Simulation summary

Formula, Space group, Case, Functional, Result, measured
Mn3SnN antiperovskite, -, "double counting: fixed, kelvin: 600", "PBEsol+DMFT at 600 K with a fixed double counting, paramagnetic", DMFT-calculated electronic gap of the paramagnet 0.0 eV; maximum persistent local magnetic moment along one axis in the paramagnetic state (DMFT) 3.1 μ_B; largest equal-time local moment along one axis in DMFT 3.34 μ_B, -
Ni1 O1, Fm-3m, "double counting: following, kelvin: 600", "PBEsol+DMFT at 600 K, paramagnetic", DMFT-calculated electronic gap of the paramagnet 4.3 eV; maximum persistent local magnetic moment along one axis in the paramagnetic state (DMFT) 1.9 μ_B; largest equal-time local moment along one axis in DMFT 1.91 μ_B, "Ni1 O1 (rock salt, Fm-3m): band gap 3.7 eV"
half-Heusler TiFeSb, -, "double counting: fixed, kelvin: 600", "PBEsol+DMFT at 600 K with a fixed double counting, paramagnetic", DMFT-calculated electronic gap of the paramagnet 0.0 eV; m*/m_DFT from DMFT 2.0; Sommerfeld constant per formula unit calculated within DMFT 38.3 mJ/(mol K²); maximum persistent local magnetic moment along one axis in the paramagnetic state (DMFT) 1.0 μ_B; largest equal-time local moment along one axis in DMFT 1.87 μ_B, -